{"formula": "GeSi5C6", "sg": "P-4m2", "xc": "DFT (LDA)", "cell volume per atom [A^3/atom]": 10.5}
{"formula": "In2AlGaSe6", "sg": "P1", "case": "under 2 GPa", "xc": "PET-OMAD-S+D3(BJ) (machine-learned potential)", "cell volume per atom [A^3/atom]": 23.8}